When LiN2 (P63/mmc) is calculated with r²SCAN, the ξ_0 (clean limit, r2SCAN) is 3383 nm, the defect-free London length λ_L with the r2SCAN functional is 53 nm, the λ⟨ω²⟩ (r2SCAN) is 781 meV², the logarithmic moment ω_log of the Eliashberg spectral function at the r2SCAN level is 28.3 meV and the depairing critical current density in the clean limit is 1 MA/cm².
When cherepanovite (rhodium monoarsenide) is calculated with r²SCAN, the ξ_0 (clean limit, r2SCAN) is 566 nm, the defect-free London length λ_L with the r2SCAN functional is 75 nm, the λ⟨ω²⟩ is 131 meV² and the logarithmic moment ω_log of the Eliashberg spectral function at the r2SCAN level is 15.3 meV.
We ran r²SCAN on NiSb3 (Im-3) and found that its ξ_0 (clean limit, r2SCAN) is 1236 nm, its defect-free London length λ_L with the r2SCAN functional is 61 nm, its λ⟨ω²⟩ is 93 meV² and its logarithmic moment ω_log of the Eliashberg spectral function at the r2SCAN level is 12.1 meV.